Crystal  Symmetry  Theory  Result
Ag3ReBr2Cl6  C2/m  r2SCAN+rVV10  N(E_F) 0.32 per eV per atom
Mg(XeF2)2(AsF6)2  Pbam  r2SCAN+rVV10  minimum As–F interatomic distance 1.71 angstrom; minimum Mg–F interatomic distance 1.92 angstrom; minimum Xe–F interatomic distance 1.95 angstrom